First-principles data

1. vacancy-ordered double perovskite Cs2SnBr6: MS-PBEl calculated E_g^dir 2.117 eV
2. TaCoPtZn (I-4m2): HSE06 E_form -0.4 eV/atom
3. ordered Rb1.75Li0.25O (P-43m, #215): PBEsol V/N 23 Å³/atom
4. CaCu2SiSe4 (I-42m, #121): HSE06 frequency of the lowest Γ-point optical mode (negative values denote imaginary frequencies) 42.77 cm⁻¹